Simulation summary

crystal  symmetry  case  theory  remark  maximum zone-center phonon frequency (no LO-TO splitting) [cm-1]
B2 NiAl  Pm-3m  +1.6% biaxial strain in the (111) plane  PET-OMat-S (machine-learned potential)  without LO-TO splitting  301
ZnCaO<sub>2</sub>  P3m1, No. 156  -  rigid-ion Morse (force field)  without LO-TO splitting  628
Li<sub>3</sub>InSe<sub>2</sub>  Cmme, No. 67  -  SevenNet-l3i5 (machine-learned potential)  without LO-TO splitting  458
GaTlOSe  Pmm2, No. 25  -  MACE-MPA-0 (machine-learned potential)  without LO-TO splitting  490
LuCs<sub>3</sub>Br<sub>6</sub>  Fm-3m, No. 225  -  PET-OMAD-S (machine-learned potential)  without LO-TO splitting  161
MoWS<sub>2</sub>Se<sub>2</sub>  P-6m2, No. 187  +3% biaxial strain in the (0001) plane  GFN1-xTB (tight binding)  doubtful: it relaxed to a cell whose proportions differ from the given one's by over 8%; without LO-TO splitting  381
C11b NbSi2  I4/mmm  +1% biaxial strain in the (001) plane  PET-OMat-S (machine-learned potential)  without LO-TO splitting  325
VZrN<sub>2</sub>  P-6m2, No. 187  -  PBE  without LO-TO splitting  643
InSc<sub>2</sub>YN<sub>4</sub>  I-4m2, No. 119  -  PBEsol  without LO-TO splitting  508
Pd<sub>2</sub>BaSb<sub>2</sub>  P4/mmm, No. 123  +1% biaxial strain in the (001) plane  CHGNet 0.3.0 (machine-learned potential)  without LO-TO splitting  161
InSc<sub>2</sub>N<sub>3</sub>  P-3m1, No. 164  at 3 GPa  SevenNet-l3i5 (machine-learned potential)  without LO-TO splitting  629
ScAlN2  P3m1  -2.4% uniaxial strain along [11-20]  PBEsol  without LO-TO splitting  673